First-principles data

Lu₂₀Pa₃HfZrAl₁₅C₃₂ [Cm]; r²SCAN; V/N 13.7 Å3/atom